Calculated properties

Si dangling bond back-bonded to two Si and one O near the HfO2/Si(001) interface (0.6 Å into the Si from interface 2, the lower (001) face of Si against HfO2, total charge 0, reaction: Si• + H2O → Si-OH + H) was studied in RPBE (remark: one path at one site in one model; the released atom ends up bonded, not free; not checked against measurements), where its final-state energy on the reaction path, measured from the unreacted neutral dangling bond and isolated H2O equals -0.12 eV.